DFT results

InGaO3(0001)/Si(111)
functional: r²SCAN+rVV10 with HSE06 band edges
valence offset (film less substrate): -2.92 eV
conduction offset (film less substrate): -0.74 eV

P4mm BaTiO3(110) on Pnma LaGaO3(100)
functional: r²SCAN+rVV10 with HSE06 band edges
valence offset (film less substrate): 0.17 eV
conduction offset (film less substrate): -2.05 eV